DFT results

Sc substitutional at the S site of freestanding single-layer 2H-WS2
functional: HSE06
remark: such sites, shapes and spins missed their lab check
d(Sc–W) to the nearest neighbour at q = -1: 2.76 Å
net Bader charge of Sc in the -1 charge state: 1.41 e